- WAl12 (Im-3, #204), Cd incorporated on the Al sublattice, 1 in 24: HSE N(E) within ~0.4 eV of E_F 0.305 states/eV per atom
- Zr4Ta2C5 (C2/m, #12): r²SCAN N(E) within ~0.4 eV of E_F 0.275 states/eV per atom, Voigt–Reuss–Hill shear modulus 158.6 GPa, Young's modulus (Voigt–Reuss–Hill average) 384.0 GPa, isotropic Poisson ratio (VRH) 0.211, longitudinal sound speed in the polycrystalline material 7.001 km/s, polycrystalline shear wave velocity 4.238 km/s
- ScNbC2 (P63/mmc, #194): r²SCAN N(E) within ~0.4 eV of E_F 0.249 states/eV per atom
- Mg3Y3PdCuAl (P3, #143), neutral interstitial O atom, 27-atom cell: r²SCAN N(E) within ~0.4 eV of E_F 0.627 states/eV per atom
- Ni2InSn (Pmm2, #25), neutral In monovacancy (next to 2 In, 6 Ni and 1 Sn), 24-atom cell: r²SCAN+SOC N(E) within ~0.4 eV of E_F 0.527 states/eV per atom
- In3Te4 (R-3m), Cd substituting for In (site 1 of 2), 1 in 12: DFT-LDA (remark: doubtful) N(E) within ~0.4 eV of E_F 0.279 states/eV per atom
- Au5Sn (R32, #155), Mn incorporated on the Au sublattice (next to 9 Au and 3 Sn), 1 in 20: r²SCAN (remark: doubtful) N(E) within ~0.4 eV of E_F 0.265 states/eV per atom, net spin magnetization integrated over the cell 4.864 μ_B
- BaIr8P4 (P-1, #2): DFT-LDA N(E) within ~0.4 eV of E_F 0.437 states/eV per atom
- TaNbMnB4 (Imm2, #44): HSE N(E) within ~0.4 eV of E_F 0.189 states/eV per atom, spin polarization near E_F -0.55 %, largest single-site spin moment (m_max) 3.127 μ_B
- Ti7FeIn4N4 (P-6m2), far pair: HSE N(E) within ~0.4 eV of E_F 0.317 states/eV per atom, spin polarization near E_F -8.71 %, net spin magnetization integrated over the cell 6.002 μ_B, largest single-site spin moment (m_max) 3.102 μ_B
- Ba2Sr3Ca4 (C2/m, #12), neutral Sr monovacancy (next to 3 Ba, 7 Ca and 2 Sr), 36-atom cell: r²SCAN N(E) within ~0.4 eV of E_F 1.321 states/eV per atom
- D022 TaPd3 (I4/mmm, #139), Ca incorporated on the Pd sublattice (site 2 of 2), 1 in 27: HSE N(E) within ~0.4 eV of E_F 0.324 states/eV per atom